Simulation summary

compound; space group; functional; result
B2PSb; P3m1; DFT (PBEsol); bulk modulus B_0 129 GPa
ZnGa2S2TeSe; P1; HSE06+BSE; optical transition energy (median) 5.105 eV